{"formula": "ordered LiTa0.5Nb0.5O3", "sg": "R-3, rhombohedral", "case": "biaxially strained by +1.6% in the (0001) plane, cell otherwise fixed", "xc": "TPSS", "hole conductivity effective mass (directional harmonic mean) [m_e]": 1.819}
{"formula": "Cs2SnPbCl6", "sg": "P4/mmm, tetragonal", "xc": "PBE", "hole conductivity effective mass (directional harmonic mean) [m_e]": 0.141}
{"formula": "NaO (sodium peroxide)", "sg": "P-62m, hexagonal", "xc": "PBEsol", "hole conductivity effective mass (directional harmonic mean) [m_e]": 2.599}
{"formula": "HfWO5", "sg": "Pmn21, orthorhombic", "case": "biaxially strained by +2% in the (100) plane, cell otherwise fixed", "xc": "r2SCAN", "hole conductivity effective mass (directional harmonic mean) [m_e]": 1.563, "total energy per atom referenced to zero strain [meV atom⁻¹]": 13.22, "direction-averaged in-plane stress σip (positive for tension) [GPa]": 7.467}
{"formula": "PbGeO2", "sg": "P4/nmm, tetragonal", "xc": "LDA", "hole conductivity effective mass (directional harmonic mean) [m_e]": 2.028}
{"formula": "YAlO3 (yttrium orthoaluminate)", "sg": "R32, rhombohedral", "case": "uniaxial ε_[1-100] = +2.4%, ε⊥ = 0", "xc": "PBEsol", "remark": "doubtful", "hole conductivity effective mass (directional harmonic mean) [m_e]": 1.703}
{"formula": "Sr2HfSnO6", "sg": "P4/mcc, tetragonal", "xc": "PBE", "remark": "doubtful", "hole conductivity effective mass (directional harmonic mean) [m_e]": 2.258}
{"formula": "ordered Cs1.5Rb0.5PtCl6", "sg": "P-4m2, tetragonal", "case": "sheared by +4.5% between the [001] and [100] axes", "xc": "PBE", "remark": "doubtful", "hole conductivity effective mass (directional harmonic mean) [m_e]": 3.644}
{"formula": "SrMgBr4", "sg": "P4/mmm", "xc": "PBE", "hole conductivity effective mass (directional harmonic mean) [m_e]": 0.833}
{"formula": "ScAl2N3", "sg": "P63mc, hexagonal", "xc": "AM05", "hole conductivity effective mass (directional harmonic mean) [m_e]": 2.019}
{"formula": "ordered RbTa0.5Nb0.5O3", "sg": "Fm-3m, cubic", "xc": "r2SCAN", "remark": "doubtful", "hole conductivity effective mass (directional harmonic mean) [m_e]": 1.445}
{"formula": "KScHf2O6", "sg": "Pmm2, orthorhombic", "xc": "PBE", "remark": "doubtful", "hole conductivity effective mass (directional harmonic mean) [m_e]": 1.877}
{"formula": "Rb2SeCl3I3", "sg": "R3m", "case": "at 6 GPa", "xc": "PBE+D3(BJ)", "hole conductivity effective mass (directional harmonic mean) [m_e]": 0.766}
{"formula": "ordered Ga0.5Al1.5BAs3", "sg": "Cm, monoclinic", "case": "-1% biaxial strain parallel to (001)", "xc": "rSCAN", "hole conductivity effective mass (directional harmonic mean) [m_e]": 0.245}
{"formula": "CdSnGe2O7", "sg": "C2, monoclinic", "case": "under uniaxial strain of +1% in the [100] direction", "xc": "r2SCAN", "hole conductivity effective mass (directional harmonic mean) [m_e]": 2.385, "total energy per atom referenced to zero strain [meV atom⁻¹]": 0.512, "tension-positive uniaxial stress [GPa]": 1.443}
{"formula": "ordered GeS0.5Te0.5", "sg": "Cm, monoclinic", "case": "+1% biaxial strain parallel to (001)", "xc": "PBEsol", "remark": "doubtful", "hole conductivity effective mass (directional harmonic mean) [m_e]": 0.166}
{"formula": "Ba2LiScO4", "sg": "P4/mmm, tetragonal", "case": "biaxially strained by +1% in the (001) plane, cell otherwise fixed", "xc": "PBEsol", "hole conductivity effective mass (directional harmonic mean) [m_e]": 0.950, "direction-averaged in-plane stress σip (positive for tension) [GPa]": 2.123}
{"formula": "ZrGeO4 (zirconium germanate)", "sg": "Pmn21, orthorhombic", "case": "-1.5% biaxial strain parallel to (100)", "xc": "PBE", "hole conductivity effective mass (directional harmonic mean) [m_e]": 1.807, "total energy per atom referenced to zero strain [meV atom⁻¹]": 5.686, "direction-averaged in-plane stress σip (positive for tension) [GPa]": -5.208}
{"formula": "ScYAl2N4", "sg": "P2/m", "xc": "mBJ", "hole conductivity effective mass (directional harmonic mean) [m_e]": 0.562}
{"formula": "La2ScAlO6", "sg": "P-6m2, hexagonal", "xc": "LDA", "hole conductivity effective mass (directional harmonic mean) [m_e]": 2.124}
{"formula": "BaCl2 (barium chloride)", "sg": "P-62m, hexagonal", "case": "under uniaxial strain of -1% in the [11-20] direction", "xc": "LDA", "hole conductivity effective mass (directional harmonic mean) [m_e]": 1.074}
{"formula": "SnGeSi2O8", "sg": "P2/m", "xc": "WC", "hole conductivity effective mass (directional harmonic mean) [m_e]": 1.419}
{"formula": "ordered W0.75Mo0.25SSe", "sg": "Cm, monoclinic", "case": "+0.8% biaxial strain parallel to (100)", "xc": "GFN1-xTB (tight binding)", "hole conductivity effective mass (directional harmonic mean) [m_e]": 0.719, "total energy per atom referenced to zero strain [meV atom⁻¹]": 1.440, "direction-averaged in-plane stress σip (positive for tension) [GPa]": 1.588}
{"formula": "ordered AlTe0.5Se0.5", "sg": "P63mc, hexagonal", "xc": "rev-vdW-DF2", "hole conductivity effective mass (directional harmonic mean) [m_e]": 0.335, "Voigt–Reuss–Hill shear modulus [GPa]": 15.97, "VRH Young's modulus [GPa]": 39.98, "elastic constant C11 [GPa]": 77.76, "elastic constant C12 [GPa]": 20.66}